We ran r2SCAN on ScMg8 (I4/mmm, no. 139) and found that its electric field gradient V_zz at Sc is 0.10 ×10²¹ V/m², its quadrupole asymmetry parameter for scandium is 0.00, its magnitude of C_Q(Sc) is 0.507 MHz and its frequency of the uppermost Sc NQR line is 0.109 MHz.
We ran r2SCAN on ErAl2 (Fd-3m) and found that its electric field gradient V_zz at Er is 0.00 ×10²¹ V/m², its electric field gradient V_zz at Al is 1.05 ×10²¹ V/m², its quadrupole asymmetry parameter for aluminum is 0.00, its magnitude of C_Q(Al) is 3.73 MHz and its frequency of the uppermost Al NQR line is 1.12 MHz.
When YMgRh2Si2 (P-3m1) is calculated with r2SCAN, the electric field gradient V_zz at Y is -0.56 ×10²¹ V/m², the quadrupole asymmetry parameter for yttrium is 0.00, the electric field gradient V_zz at Mg is 2.33 ×10²¹ V/m², the quadrupole asymmetry parameter for magnesium is 0.00, the magnitude of C_Q(Mg) is 11.2 MHz and the frequency of the uppermost Mg NQR line is 3.36 MHz.
When Ba2Mg3ZnGe4 (P-4m2) is calculated with r2SCAN, the electric field gradient V_zz at Ba is 2.91 ×10²¹ V/m², the quadrupole asymmetry parameter for barium is 0.33, the magnitude of C_Q(Ba) is 16.6 MHz, the frequency of the uppermost Ba NQR line is 8.45 MHz and the electric field gradient V_zz at Zn is -0.02 ×10²¹ V/m².
We ran r2SCAN+rVV10 on Na2PuZr2Se6 (C2/m, no. 12) and found that its electric field gradient V_zz at Na is -0.17 ×10²¹ V/m², its quadrupole asymmetry parameter for sodium is 0.55, its magnitude of C_Q(Na) is 0.430 MHz, its frequency of the uppermost Na NQR line is 0.226 MHz, its electric field gradient V_zz at Zr is -1.59 ×10²¹ V/m² and its quadrupole asymmetry parameter for zirconium is 0.64.
When HfTi5In6 (Immm, no. 71) is calculated with r2SCAN, the electric field gradient V_zz at Hf is 10.2 ×10²¹ V/m², the quadrupole asymmetry parameter for hafnium is 0.33, the magnitude of C_Q(Hf) is 828 MHz and the frequency of the uppermost Hf NQR line is 175 MHz.
When NaTlIBr (R3m, no. 160) is calculated with r2SCAN+rVV10, the electric field gradient V_zz at Na is 0.118 ×10²¹ V/m², the quadrupole asymmetry parameter for sodium is 0.00, the magnitude of C_Q(Na) is 0.297 MHz, the frequency of the uppermost Na NQR line is 0.149 MHz, the electric field gradient V_zz at Tl is -6.87 ×10²¹ V/m² and the quadrupole asymmetry parameter for thallium is 0.00.
When V4Ir5Al (P4/mmm, no. 123) is calculated with r2SCAN, the electric field gradient V_zz at Al is -0.44 ×10²¹ V/m², the quadrupole asymmetry parameter for aluminum is 0.00, the magnitude of C_Q(Al) is 1.56 MHz and the frequency of the uppermost Al NQR line is 0.467 MHz.
When Zr3AsTe3 (P2_1/m, no. 11) is calculated with r2SCAN+rVV10, the electric field gradient V_zz at As is 1.36 ×10²¹ V/m², the quadrupole asymmetry parameter for arsenic is 0.67, the magnitude of C_Q(As) is 10.3 MHz and the frequency of the uppermost As NQR line is 5.50 MHz.
When Y4Se2S (R-3m, no. 166) is calculated with r2SCAN+rVV10, the electric field gradient V_zz at Se is 2.11 ×10²¹ V/m², the quadrupole asymmetry parameter for selenium is 0.00, the electric field gradient V_zz at S is 0.12 ×10²¹ V/m², the quadrupole asymmetry parameter for sulfur is 0.00, the magnitude of C_Q(S) is 0.203 MHz and the frequency of the uppermost S NQR line is 0.101 MHz.
We ran r2SCAN+rVV10 on RbCaAcCl6 (P-31c, no. 163) and found that its electric field gradient V_zz at Rb is 1.15 ×10²¹ V/m², its quadrupole asymmetry parameter for rubidium is 0.00, its magnitude of C_Q(Rb) is 3.72 MHz, its frequency of the uppermost Rb NQR line is 1.86 MHz, its electric field gradient V_zz at Ca is 0.21 ×10²¹ V/m² and its quadrupole asymmetry parameter for calcium is 0.00.
When Rb2NaAsBr6 (P2_1/c, no. 14) is calculated with r2SCAN+rVV10, the electric field gradient V_zz at Rb is 1.47 ×10²¹ V/m², the quadrupole asymmetry parameter for rubidium is 0.77, the magnitude of C_Q(Rb) is 4.76 MHz, the frequency of the uppermost Rb NQR line is 2.60 MHz, the electric field gradient V_zz at Na is -0.093 ×10²¹ V/m² and the quadrupole asymmetry parameter for sodium is 0.72.
We ran r2SCAN+rVV10 on PNF2 (Cmc2_1, no. 36) and found that its electric field gradient V_zz at P is -8.00 ×10²¹ V/m², its quadrupole asymmetry parameter for phosphorus is 0.53, its electric field gradient V_zz at N is 6.40 ×10²¹ V/m², its quadrupole asymmetry parameter for nitrogen is 0.14, its magnitude of C_Q(N) is 3.16 MHz and its frequency of the uppermost N NQR line is 2.48 MHz.
When CaLaPt4 (F-43m, no. 216) is calculated with r2SCAN, the electric field gradient V_zz at Ca is 0.00 ×10²¹ V/m² and the electric field gradient V_zz at La is 0.00 ×10²¹ V/m².
We ran r2SCAN on FeV2S4 (C2/m) and found that its electric field gradient V_zz at Fe is 6.17 ×10²¹ V/m², its quadrupole asymmetry parameter for iron is 0.94, its electric field gradient V_zz at V is -2.11 ×10²¹ V/m², its quadrupole asymmetry parameter for vanadium is 0.53, its magnitude of C_Q(V) is 2.65 MHz and its frequency of the uppermost V NQR line is 0.552 MHz.
We ran r2SCAN on V2CrIr5 (Pbam, no. 55) and found that its electric field gradient V_zz at V is -0.58 ×10²¹ V/m², its quadrupole asymmetry parameter for vanadium is 0.14, its magnitude of C_Q(V) is 0.724 MHz, its frequency of the uppermost V NQR line is 0.155 MHz, its electric field gradient V_zz at Cr is 2.03 ×10²¹ V/m² and its quadrupole asymmetry parameter for chromium is 0.35.
We ran r2SCAN+rVV10 on SmSbTe (P4/nmm, no. 129) and found that its electric field gradient V_zz at Sb is -43.9 ×10²¹ V/m², its quadrupole asymmetry parameter for antimony is 0.00, its magnitude of C_Q(Sb) is 576 MHz and its frequency of the uppermost Sb NQR line is 173 MHz.
When Y2MgPt3Si4 (P-4m2, no. 115) is calculated with r2SCAN, the electric field gradient V_zz at Y is 3.91 ×10²¹ V/m², the quadrupole asymmetry parameter for yttrium is 0.10, the electric field gradient V_zz at Mg is -0.60 ×10²¹ V/m², the quadrupole asymmetry parameter for magnesium is 0.00, the magnitude of C_Q(Mg) is 2.88 MHz and the frequency of the uppermost Mg NQR line is 0.865 MHz.
We ran r2SCAN on AcRuOsSi2 (I-4m2, no. 119) and found that its electric field gradient V_zz at Ac is -45.8 ×10²¹ V/m², its quadrupole asymmetry parameter for actinium is 0.00, its electric field gradient V_zz at Ru is 6.85 ×10²¹ V/m², its quadrupole asymmetry parameter for ruthenium is 0.00, its magnitude of C_Q(Ru) is 76.1 MHz and its frequency of the uppermost Ru NQR line is 22.8 MHz.
When Ca8Rh2Pd (Cm, no. 8) is calculated with r2SCAN, the electric field gradient V_zz at Rh is -5.96 ×10²¹ V/m², the quadrupole asymmetry parameter for rhodium is 0.16, the electric field gradient V_zz at Pd is 4.47 ×10²¹ V/m², the quadrupole asymmetry parameter for palladium is 0.76, the magnitude of C_Q(Pd) is 71.4 MHz and the frequency of the uppermost Pd NQR line is 19.6 MHz.
We ran r2SCAN+U on Rb2ScNp3O12 (C2/m, no. 12) and found that its electric field gradient V_zz at Rb is 0.40 ×10²¹ V/m², its quadrupole asymmetry parameter for rubidium is 0.09, its magnitude of C_Q(Rb) is 1.29 MHz, its frequency of the uppermost Rb NQR line is 0.643 MHz, its electric field gradient V_zz at Sc is 0.94 ×10²¹ V/m² and its quadrupole asymmetry parameter for scandium is 0.61.
When SrSn2 (Fd-3m, no. 227) is calculated with r2SCAN, the electric field gradient V_zz at Sr is 0.00 ×10²¹ V/m², the electric field gradient V_zz at Sn is 11.0 ×10²¹ V/m² and the quadrupole asymmetry parameter for tin is 0.00.
When HfNbAs2Te2 (Imm2, no. 44) is calculated with r2SCAN, the electric field gradient V_zz at Hf is 15.1 ×10²¹ V/m², the quadrupole asymmetry parameter for hafnium is 0.85, the magnitude of C_Q(Hf) is 1229 MHz, the frequency of the uppermost Hf NQR line is 243 MHz, the electric field gradient V_zz at Nb is -5.95 ×10²¹ V/m² and the quadrupole asymmetry parameter for niobium is 0.73.
We ran r2SCAN+U on BaLaCoO4 (P212121) and found that its electric field gradient V_zz at Ba is 10.4 ×10²¹ V/m², its quadrupole asymmetry parameter for barium is 0.74, its magnitude of C_Q(Ba) is 59.2 MHz, its frequency of the uppermost Ba NQR line is 32.2 MHz, its electric field gradient V_zz at La is 7.41 ×10²¹ V/m² and its quadrupole asymmetry parameter for lanthanum is 0.60.